DFT results

ωB97X-D3(BJ) run on the gas-phase silylation Ru(CH3)Cp(CO)2 + SiH4 → Ru(SiH3)Cp(CO)2 + CH4 finished: d(Ru–Si) of the new bond in the first product = 2.36 angstrom, Mayer bond order of the new Ru-Si bond in the first product = 0.90, first product's Hirshfeld charge on ruthenium = 0.25 e, distance between the newly bonded H and C atoms in the second product = 1.10 angstrom, H–C Mayer bond order in the second product (new bond) = 1.00
ωB97X-D3(BJ) run on gas-phase silylation Ru(CH3)Cp(CO)2 + Si2H6 → Ru(SiH3)Cp(CO)2 + SiH3CH3 finished: d(Ru–Si) of the new bond in the first product = 2.36 angstrom, Mayer bond order of the new Ru-Si bond in the first product = 0.90, first product's Hirshfeld charge on ruthenium = 0.25 e, distance between the newly bonded Si and C atoms in the second product = 1.87 angstrom, Si–C Mayer bond order in the second product (new bond) = 1.10, Hirshfeld charge of the silicon atom in the second product = 0.31 e
ωB97X-V run on gas-phase silylation Ru(Me-amd)2(CO)2 + Si2H6 → Ru(Me-amd)(SiH3)(CO)2 + SiH3N(C(CH3)(NCH3))(CH3), Me-amd: N,N'-dimethylacetamidinate finished: d(Ru–Si) of the new bond in the first product = 2.32 angstrom, Mayer bond order of the new Ru-Si bond in the first product = 1.08, first product's Hirshfeld charge on ruthenium = 0.31 e
ωB97X-D3(BJ) run on gas-phase silylation Ru(C2H5)Cp(CO)2 + SiH4 → Ru(SiH3)Cp(CO)2 + C2H6 finished: d(Ru–Si) of the new bond in the first product = 2.36 angstrom, Mayer bond order of the new Ru-Si bond in the first product = 0.90, first product's Hirshfeld charge on ruthenium = 0.25 e, distance between the newly bonded H and C atoms in the second product = 1.10 angstrom, H–C Mayer bond order in the second product (new bond) = 0.98